According to r²SCAN, chlorine substituting for oxygen (Cl(O)) (site 3 of 4) in MgO₃Zn₂ in R3, rhombohedral (16.7% Cl) has a lattice parameter a of 5.835 Å, a lattice parameter c of 16.39 Å, a mean distance between the dopant and its 4 nearest neighbours of 2.459 Å and a change in average atomic volume of 13.31 %.